First-principles data

[RPBE//rev-vdW-DF2] MoI₄* dissociation into MoI₃* and I* on the Si-terminated (112) surface of tetragonal MoSi₂ with 19.4 preadsorbed Mo atoms per nm², slab area 1.24 × 10⁻¹⁴ cm² per cell (remark: the barrier may be too high, as the path starts above the reactants' lowest state; the surface itself rearranges; the layer rearranges into a lower form than its reference; only an estimate, as no saddle converged; further bonds break past the saddle): energy of the activated complex relative to the reactant in the gas phase = -5.82 eV